compound & symmetry & system & functional & remark & result \\
\hline
MnI$_2$ & C2/m & uniaxial strain ε = +1.2% along [010] & rev-vdW-DF2 & - & longest distance from Mn to its first shell of neighbours 2.888 Å; mean transverse strain -0.314 % \\
MnFe2 & C2/m & +2.4% uniaxial strain along [001] & DFT-PBEsol & - & longest distance from Mn to its first shell of neighbours 2.521 Å; mean transverse strain -0.511 % \\
NiCoMn$_2$ & Pmmm & +2% biaxial strain parallel to (001), zero out-of-plane strain & DFT-PBEsol & doubtful & longest distance from Mn to its first shell of neighbours 2.520 Å \\
MnFe2Ni3 & Pmma & - & DFT-PBE & - & longest distance from Mn to its first shell of neighbours 2.533 Å \\